Calculated properties

Crystal & Space group & System & Method & Remark & Result \\
\hline
fluorine-passivated Si(100)-2×1 surface with a single F on every dimer atom & - & Si atom (in SiH2; bonded to 2 H, and to F and Si of the surface) of reacted Si2H6 (split into H4Si (with no bond to the surface) and FH2Si (with F from the slab, on Si)), adsorbed at an areal density of 0.85/nm² & HSE06 ΔSCF on r2SCAN+rVV10 geometries & its lab check passed, but had no case like this; other products may be lower & binding energy E$_b$ of the silicon 2p3/2 level with respect to the vacuum level of the surface without adsorbates (calibrated to one measured line) 107.26 eV; ΔE$_B$(Si 2p3/2) relative to the substrate line 1.54 eV \\
amorphous Ga-Zn mixed oxide with a molar Ga-to-Zn ratio of 2:1 & - & O atom (bonded to 3 Ga; 3.14 Å from the defect) at an O vacancy (charge 0; the missing O was bonded to 2 Ga and 1 Zn; nearest metals Zn at 1.3 Å, Ga at 1.6 Å, Ga at 2.8 Å, Ga at 3.2 Å and Ga at 3.5 Å) & LAK on r2SCAN geometries & such values missed their lab check; a learned potential made the glass; includes a lasting rearrangement of the glass & oxygen-17 quadrupolar coupling C_Q 5.30 MHz \\
vanadium nitride & #187 & iridium diffusion by exchange with a vacancy, at a V lattice site with a paired V vacancy, rich limits bounded by the pure elements or by spontaneously forming vacancies, no competing compounds included & RPBE on r2SCAN geometries & the same calculation in r2SCAN missed its lab check; diffusion in real samples may be far faster & diffusion activation energy at the equilibrium vacancy concentration under V-rich conditions 6.12 eV; diffusion activation energy at the equilibrium vacancy concentration under N-rich conditions 4.18 eV \\
Si$_{0.5}$Ge$_{0.5}$(100)-2×1 capped with one Cl per dimer atom & - & etch step (*Si)GeCl3 + Cl(g) → *Si• + GeCl4(g) (Cl• breaking the last Ge-Si back bond, from the Ge side; once the site has reacted with 2 Cl2), Ge site with initial d(Ge–Cl) = 2.17, 2.17, 2.17 Å and d(Ge–Si) = 2.52 Å, 1.22 nm² supercell & RPBE//r2SCAN+rVV10 & r2SCAN+rVV10 missed its lab check on barriers; includes the strain of a crowded layer; one random arrangement of the alloy; semilocal DFT tends to lower or remove radicals' barriers & activation barrier relative to the adsorbed state 0.41 eV; max_(i<j) (E$_j$ − E$_i$) along the reaction path, including desorption 0.41 eV \\